DFT results

Ga₄C₃ (R3̄m), gap: own, wavelength: 365, period: 100, width: 30, height: 150
functional: r²SCAN, with independent particles
n_film(365 nm): 4.05
k (film, λ = 365 nm): 0.90

(111) Ga₃Dy surface (Pm3̄m)
functional: DFT-r2SCAN
electron work function: 4.05 eV

MnCoB3 (Cmcm), (170) surface
functional: DFT-r2SCAN
surface energy per unit area: 2.15 J m-2

Mo₃Ti₅ (Pmm2)
functional: DFT-r2SCAN
hyperbolic bandwidth: 0.00 eV
chroma: 3
lightness in CIE L*a*b* colour space: 79.7
a* (CIE 1976 L*a*b*): 0.00
CIELAB b*: 3
lowest principal plasma energy: 3.44 eV